Calculated properties

KAuCl2 (R-3m) | HSE | calculated energy gap: 4.97 eV
tetragonal Mg₃Sr₄ (I4/mmm, #139) | r²SCAN (remark: metallic, and in good metals electrons carry most of the heat) | bulk/shear modulus ratio: 1.59 | longitudinal sound velocity v_L: 3.61 km/s | sound velocity v_T (shear mode): 2.11 km/s | average sound speed v_avg: 2.34 km/s | Debye temperature θ_D: 203 K | κ_ph,min: 0.37 W/(m·K)